Computed values

| Compound | Space group | System | Functional | Remark | Result |
|---|---|---|---|---|---|
| splitting of CCCCC* into co-products CCC* and C2* on the (110) face of molybdenum | - | - | optB88-vdW//rev-vdW-DF2 | the same calculation in rev-vdW-DF2 missed its lab check | activation barrier from the adsorbed reactant 0.55 eV |
| formation of CH$_3$CH(CH$_3$)O* and SiCl* from SiClOCH(CH$_3$)$_2$* on (021)-oriented C49-TiSi$_2$ with silicon termination (axis convention a < c < b) | - | - | RPBE//rev-vdW-DF2 | not checked against measurements | reaction energy (each species adsorbed separately) -0.42 eV |
| gas-phase reaction Al(CH3)3 + SiH3OH → Al(OSiH3)(CH3)2 + CH4 | - | second reactant: a molecular model of a lone silanol, in its smallest model; surface modeled: silica | PW6B95-D3(BJ)//ωB97X-D3(BJ) | not checked against measurements | reaction enthalpy at 298 K -174.2 kJ/mol |
| W(110) (clean surface) | - | reaction Hf(NMe2)4 → Hf(NMe2)3* + NMe2* (Hf(NMe2)4 = tetrakis(dimethylamido)hafnium) at a full inhibitor layer of pyrrole (bound by pyrrole → C4H4N* + ½ H2; 4.7 per nm²), less one molecule per cell,, 1.48 nm² slab cell, gas phase at 10 Pa | transition-state theory on r²SCAN+rVV10 | not checked against measurements; the product can fall back, so it assumes a further step that takes 1 s; with estimated vibrations | log10 of the net rate per site in s⁻¹, ignoring competing reactions (150 °C) -19.5; log10 of the net rate per site in s⁻¹, ignoring competing reactions (250 °C) -19.6; log10 of the net rate per site in s⁻¹, ignoring competing reactions (350 °C) -19.6 |
| amorphous Al$_2$O$_3$ with 7.2 OH groups/nm² | - | O atom (bonded to H and Si, and to Al of the surface) of intact adsorbed SiMe3(OH), at a coverage of 0.90/nm² | r²SCAN+rVV10 | one small patch, and a learned potential made the glass; the surface is metastable, as it has a lower form | bond length O-H 0.97 Å; bond length O-Si 1.70 Å; bond length O-Al (to the surface) 1.97 Å; height above the adsorbate-free surface's top heavy atom 0.0 Å |
| Au substituting for Mo in free-standing monolayer 2H-MoS$_2$ | - | - | rev-vdW-DF2 | not checked against measurements | formation energy when neutral (from fcc Au and bcc Mo) 6.92 eV |
| polar o-phase of ZrO$_2$ (Pca2_1) with Sn substituting 6.25% of the cations and 3.12% of the O sites left vacant without charge compensation | - | cell and ions relaxed to zero stress, single Zr$_{30}$Sn$_2$O$_{62}$ SQS cell, single-domain state, 1 along the long axis, 3 along P measured from the fluorite phase | HSE06 | not checked against measurements | piezoelectric constant e33 -1.07 C/m²; piezoelectric constant e31 -2.03 C/m²; piezoelectric constant e32 -1.88 C/m²; piezoelectric constant e15 -0.43 C/m²; piezoelectric constant e24 0.60 C/m² |
| (0001)-oriented beta-Si$_3$N$_4$ with surface concentrations of 6.0 NH$_2$/nm2 and 6.0 NH/nm2 | - | reaction N-H* + SiHCl3 → N-SiCl3* + H2 (first ligand exchange), 1.50 nm² surface cell | transition-state theory on HSE06-D3(BJ)//r²SCAN+rVV10 | r2SCAN+rVV10 missed its lab check on barriers | log10 of the rate constant of crossing the barrier in s⁻¹ (from the adsorbed state, 300 °C) 1.6; log10 of the rate constant of crossing the barrier in s⁻¹ (from the adsorbed state, 400 °C) 3.1 |
| gaseous GeMe2(NMe2) | - | name: (dimethylamido)dimethylgermanium | binary-encounter-Bethe (BEB) theory on Hartree-Fock orbitals with an ωB97M-V threshold | not checked against measurements | electron-impact ionization rate coefficient (Maxwellian electrons, kT = 2 eV) 9.2e-16 m³/s; electron-impact ionization rate coefficient (Maxwellian electrons, kT = 3 eV) 5e-15 m³/s; electron-impact ionization rate coefficient (Maxwellian electrons, kT = 5 eV) 2.6e-14 m³/s; electron-impact ionization rate coefficient (Maxwellian electrons, kT = 10 eV) 1.2e-13 m³/s |
| antipolar orthorhombic (Pbca) HfO$_2$ doped with 18.8 cat.% Y, charge-compensated by oxygen vacancies on 4.69% of the O sites | - | stress-free, Hf$_{26}$Y$_6$O$_{61}$ SQS supercell, one configuration | r²SCAN | a more distorted form of the stress-free antipolar phase is lower | shortest edge of the pseudocubic cell 5.086 Å; middle edge of the pseudocubic cell 5.135 Å; longest edge of the pseudocubic cell 5.252 Å |
| isolated neutral I–Lu diatomic system | - | lowest electronic state found, relative to the separated-atom limit | scalar-relativistic ωB97M-V | not checked against measurements | interaction energy (0.9 Å apart) 453.2 eV; interaction energy (1 Å apart) 292.8 eV; interaction energy (1.1 Å apart) 193.9 eV; interaction energy (1.2 Å apart) 129.4 eV; interaction energy (1.3 Å apart) 87.48 eV; interaction energy (1.4 Å apart) 60.18 eV |
| bare TiC(100) | - | surface C atom (bonded to 6 Ti; 2.2 Å below the surface's top heavy atom; one of 13 alike) | r²SCAN+rVV10 | - | shortest bond length C-Ti 2.08 Å; longest bond length C-Ti 2.16 Å |
| the gas-phase reaction Al(CH3CH(CH2)CH3)2Cp → Al(CH3CH(CH2)CH3)(CH3CHCH2)Cp + CH3 | - | - | ωB97M-V//PBE0-D3(BJ) | not checked against measurements | reaction enthalpy at 298 K 337.0 kJ/mol |
| one Ir atom on substrate-free graphene with a V$_6$ hole (one C6 ring removed) and one F attached to each of its 6 rim atoms | - | at the saddle point for penetration through the sheet | r²SCAN+rVV10 | the highest hop lies on one face, not in the crossing | deformation energy of the sheet 2.69 eV |
| isolated neutral Sc–Zn diatomic system | - | lowest electronic state found, relative to the separated-atom limit | scalar-relativistic ωB97M-V | not checked against measurements | interaction energy (0.5 Å apart) 1134.2 eV; interaction energy (0.6 Å apart) 597.1 eV; interaction energy (0.7 Å apart) 341.2 eV; interaction energy (0.8 Å apart) 209.4 eV; interaction energy (0.9 Å apart) 134.2 eV; interaction energy (1 Å apart) 87.48 eV |
| bare TiN(100) slab | - | MoO2Br2 adsorbed, 1.16 nm² slab cell, gas phase at 10 Pa | transition-state theory on optB88-vdW//r²SCAN+rVV10 | not checked against measurements | log10 of the equilibrium fractional coverage by the intact molecule, ignoring reactions (250 °C) 0.0 |
| wurtzite beryllium oxide | - | In atom occupying a Be lattice site | r²SCAN with HSE06 band edges | this method missed its lab check on levels | zero phonon line (hole capture at charge 0) 6.45 eV; relaxation energy (hole capture at charge 0) 1.27 eV; mean phonon energy (hole capture at charge 0) 98 meV; lower bound on the Huang Rhys factor (hole capture at charge 0) 13.0; classical barrier to nonradiative capture (hole capture at charge 0) 5.28 eV; emission width at 300 K (hole capture at charge 0) 0.85 eV |
| densified a-SiO$_2$ | - | one HCl molecule, most favorable site in one cell, center to nearest glass atom 2.9 Å before insertion, shortest contact after insertion 2.03 Å for H–O, no thermal motion | r²SCAN+rVV10 | the glass is a bond-switching model; for the intact gas, which may also react with the glass | Bader charge of the molecule 0.00 e; bond length in the molecule 1.289 Å; largest displacement of an atom of the glass 0.13 Å; strain energy of the glass 0.04 eV |
| HfCl$_4$ on bare CoSi$_2$(111) terminated by a Si-Co-Si trilayer | - | molecular adsorption, coverage 0.91 nm⁻² | vdW-DF2 | not checked against measurements; at best metastable, as a reacted form is lower in r2SCAN+rVV10 | adsorption energy (negative if bound) -0.23 eV |
| Rh(acac)(CO)$_2$/Rh(211) | - | acac: acetylacetonate | rev-vdW-DF2 | some starts fell apart, so it may be short-lived | shortest bond from adsorbate Rh to surface Rh 2.73 Å; shortest bond from adsorbate C to surface Rh 1.98 Å; shortest bond from adsorbate O to surface Rh 2.00 Å; longest C-C bond length within the adsorbate 1.51 Å; Rh-O bond length within the adsorbate 2.18 Å; longest C-O bond length within the adsorbate 1.31 Å |
| InGaZnO4 | P2/m | Al on Ga's site next to interstitial F, Ga and Zn ordered in rows, charge 0, spin 1/2, about C1 symmetry, nucleus: Zn with 5 O at 1.96 to 2.20 Å, 2.2 Å from the atom with the most spin | DD-PBE0 on HSE06 geometries | - | quadrupole coupling eQVzz/h of ⁶⁷Zn -8.04 MHz; net spin on the atom (in its Voronoi cell) -0.001 electrons |
| e + TaCl$_3$Br → Cl + TaCl$_2$Br+ + 2e (dissociative ionization, gas phase) | - | - | ωB97M-V//ωB97X-D3(BJ) | not checked against measurements | thermochemical threshold energy at 0 K 11.91 eV |
| dissociation of adsorbed CHOH into adsorbed CH and OH on the Si-terminated (112) surface of tetragonal WSi$_2$ | - | - | optB88-vdW//rev-vdW-DF2 | the same calculation in rev-vdW-DF2 missed its lab check; the surface itself rearranges | activation barrier from the adsorbed reactant 0.51 eV |
| isolated neutral Si–Tc diatomic system | - | putative electronic ground state | scalar-relativistic r²SCAN | - | highest occupied orbital energy (1.1 Å apart) -3.87 eV; highest occupied orbital energy (1.2 Å apart) -3.54 eV; highest occupied orbital energy (1.3 Å apart) -3.53 eV; highest occupied orbital energy (1.4 Å apart) -3.27 eV; highest occupied orbital energy (1.5 Å apart) -4.06 eV; highest occupied orbital energy (1.6 Å apart) -4.27 eV |
| the reaction (MeCp)* → cyclo[C(CH2)CHCHCHCH]* + H* on Al/Sc-terminated Al3Sc(111) | - | - | harmonic transition-state theory on r²SCAN+rVV10//rev-vdW-DF2 | the same calculation in rev-vdW-DF2 missed its lab check on barriers | log10 of the forward rate constant in s⁻¹ (200 °C) 0.4; log10 of the forward rate constant in s⁻¹ (300 °C) 2.5; log10 of the forward rate constant in s⁻¹ (400 °C) 4.1; log10 of the backward rate constant in s⁻¹ (300 °C, per site at unit coverages) 2.3 |
| Si(111), with one H on each top Si atom | - | O atom (in ClMoO2; bonded to Mo; one of 2 alike) of the adsorbed product of the step Si-H* + MoO2Cl2 → Si-MoO2Cl* + HCl, coverage 0.87 per nm² | r²SCAN+rVV10 | the product may have lower forms | bond length O-Mo 1.69 Å; height above the adsorbate-free surface's top heavy atom 2.8 Å |
| a-Al$_2$O$_3$ on a-InGaZn$_4$O$_7$ | - | O atom (bonded to 2 Al at 1.75 to 1.84 Å and 1 In at 2.23 Å; 1.3 Å into the amorphous Al2O3 from the interface) in a stack | HSE06 ΔSCF | atoms' shifts narrowly missed their lab check; one small model of the interface; includes this model's interface dipole | core-level O 1s binding-energy shift (relative to the mean line inside the amorphous InGaZn4O7) 0.20 eV |
| the gas-phase dissociation FeF(CO)4 → FeF(CO)3 + CO | - | - | PBE0-D3(BJ)//ωB97X-D3(BJ) | not checked against measurements; a ground state's spin is unsure | bond dissociation energy at 0 K 0.74 eV |
| interstitial O at the asymmetric 35.4° grain boundary (1 -4 1)/(-11 -4 5) (Σ27) in fcc Cu | - | site ranked 3 of 91 from the most stable by a learned potential, 1.23 solute atoms per nm² | RPBE | not checked against measurements | segregation energy from its most stable site in bulk Cu (negative if bound) -1.25 eV |
| gas-phase reaction [In(SiH3)3]2 → 2 In(SiH3)3 | - | - | ωB97M-V//PBE0-D3(BJ) | not checked against measurements | dissociation enthalpy at 298 K 70.0 kJ/mol; Gibbs energy of reaction at 298 K and 1 bar 14 kJ/mol; Gibbs energy of reaction at 500 K and 1 bar -24 kJ/mol; Gibbs energy of reaction at 700 K and 1 bar -62 kJ/mol |
| Pt (platinum) | No. 225 | free-standing 0.58 nm diameter [111] nanowire, 12 atoms/cell | RPBE on rescaled PBEsol geometries | not checked against measurements | excess energy over the bulk crystal (0 K) 1.203 eV/atom; excess energy per nominal surface area (0 K) 1.80 J/m² |
| interstitial O in amorphous In-Ga-Zn oxide (In:Ga:Zn = 1:3:2) | - | charge -2, as an oxide ion, with O bonded to Zn at 1.88 Å, Ga at 1.93 Å, In at 2.12 Å | r²SCAN | a learned potential made the glass | highest harmonic wavenumber of the defect's atoms, with the host held 612 cm-1; Bader charge of that O -1.29 e |